Calculated properties

Within RPBE, a germanium dangling bond with two Si back-bonds and one Ge back-bond near the SiO₂/Si₀.₇₅Ge₀.₂₅(001) interface, Si₀.₇₅Ge₀.₂₅ relaxed (0.9 Å into the Si0.75Ge0.25 from interface 1, total charge 0, reaction: Ge• + HF → Ge-F + H) (remark: one path at one site in one model; not checked against measurements) is found to have a reaction energy for infinitely separated reactants and products of 1.30 eV.